At the r2SCAN+rVV10//rev-vdW-DF2 level, the reaction Ru(CH2CHCHCH)(PhEt)* → Ru(PhEt)* + CH2CHCHCH* on Ru(0001) (PhEt: ethylbenzene) (remark: the same calculation in rev-vdW-DF2 missed its lab check) shows a reaction barrier measured from the adsorbed reactant of 0.15 eV.

According to rev-vdW-DF2, breakdown of Si(CH3)2(CHCH2) already adsorbed on Al-terminated θ-CuAl2(001) into co-products Si(CH3)(CHCH2)* and CH3* (remark: this method missed its lab check) has a reaction barrier measured from the adsorbed reactant of 1.03 eV.